With r2SCAN+U, we obtain for LaMnO4 (I4_1/amd) a bulk elastic modulus of 112 GPa.

Calculations on Nb2V3Fe (P6_3/mmc) with DFT-r2SCAN yield a bulk elastic modulus of 189 GPa.

With r2SCAN+rVV10, we obtain for Ag2SiTeS4 (P1) a bulk elastic modulus of 44 GPa.

Calculations on Rh3Se8 (R-3) with DFT-r2SCAN yield a bulk elastic modulus of 88 GPa.

Calculations on Lu2Cu2In (P4/mbm) with DFT-r2SCAN yield a bulk elastic modulus of 86 GPa.

Calculations on TiPtAu (P4/nmm) with DFT-r2SCAN yield a bulk elastic modulus of 191 GPa.

With DFT-r2SCAN, we obtain for Ca2MnRh4As3 (P-4m2) a bulk elastic modulus of 129 GPa.

Calculations on SrCa3Si2 (Pmc2_1) with DFT-r2SCAN yield a bulk elastic modulus of 38 GPa.

With DFT-r2SCAN, we obtain for Sr6CdZr(BO3)6 (R-3) a bulk elastic modulus of 77 GPa.

With r2SCAN+rVV10, we obtain for C2H8N4O6Zn (P-1) a bulk elastic modulus of 27 GPa.

With DFT-r2SCAN, we obtain for VCr2Rh5 (I4/mmm) a bulk elastic modulus of 216 GPa.

Calculations on Zr2Au (C2/m) with DFT-r2SCAN yield a bulk elastic modulus of 122 GPa.

With DFT-r2SCAN, we obtain for Y2Si4CN6 (P21/c) a bulk elastic modulus of 180 GPa.

With DFT-r2SCAN, we obtain for K2SbO2(PO4) (Pnma) a bulk elastic modulus of 46 GPa.

With DFT-r2SCAN, we obtain for SrTeO4 (I4_1/a) a bulk elastic modulus of 74 GPa.

Calculations on Ti2Fe2CoIrAl2 (P-4m2) with DFT-r2SCAN yield a bulk elastic modulus of 218 GPa.